Calculated properties

crystal  case  functional  remark  initial-state In 1s binding-energy shift (relative to its element's mean in the defect-free film) [eV]  initial-state In 1s binding-energy shift (relative to the same atom without the defect) [eV]
amorphous InGaZnO4 of low density (5.24 g/cm³)  In atom (bonded to 4 O; to 5 O without the defect; 2.19 Å from the defect) at an O vacancy (charge 0; the missing O was bonded to 2 In and 2 Zn; nearest metals In at 1.8 Å, In at 2.2 Å, Zn at 2.5 Å and Zn at 2.6 Å)  DFT-r2SCAN  not checked against measurements; a learned potential made the glass; with the core hole its sign may differ  0.98  -0.13